First-principles data

We ran MACE-MPA-0 (machine-learned potential) on TaMoCo6 [P4/mmm] and found that its K_0 is 228 GPa.

We ran r2SCAN on WMoRu5Ir [Amm2, No. 38] and found that its electron-phonon resistivity at 300 K is 19 μΩ·cm.

When hexagonal FeGe is calculated with r2SCAN+rVV10, the total magnetic moment per atom is 1.1 μB per atom. Experimentally, FeGe (B20, P213) has a saturation moment per atom of 0.5 μB (bulk, field-saturated helimagnet).

When AuPd [P-6m2] is calculated with r2SCAN, the volume per atom is 16 Å³/atom.

We ran PBEsol on CuAl4Si [R-3m] and found that its average DOS within approximately ±0.2 eV of the Fermi level is 0.306 states/eV per atom, its orientationally averaged unscreened plasma frequency is 6.406 eV, its Drude ħω_p (ab-plane component) is 7.113 eV, its Drude ħω_p (c-axis component) is 4.683 eV, its bulk resistivity × MFP, directional mean is 11.62 10⁻¹⁶ Ω m² and its bulk resistivity × MFP, basal plane is 9.806 10⁻¹⁶ Ω m².

When CaGeSe2 [Pm, No. 6] is calculated with SCAN+rVV10, the enthalpy of formation is -1.2 eV atom⁻¹.

We ran PBEsol on ScLi2Sb [P4/mmm, No. 123] and found that its Θ_D (elastic) is 384.9 K.

When D022 MoNi3 is calculated with HSE06, the K_0 is 258 GPa.

We ran PBEsol on ordered Ge0.25Si0.75 [P-6m2, No. 187] (biaxial ε_∥ = -3%, (0001) plane) and found that its volume per atom is 20 Å³/atom.

We ran WC on Ca2LaNbO6 [C2/m] and found that its enthalpy of formation is -3.1 eV atom⁻¹.

When Co2GaAl [P4/mmm] is calculated with r2SCAN+rVV10, the average DOS within approximately ±0.2 eV of the Fermi level is 0.496 states/eV per atom and the average electron speed at the Fermi level is 2.497 10⁵ m/s.

We ran RPA@r2SCAN on ordered HfTe0.5Se1.5 [Cm, No. 8] and found that its enthalpy of formation is -1.3 eV atom⁻¹.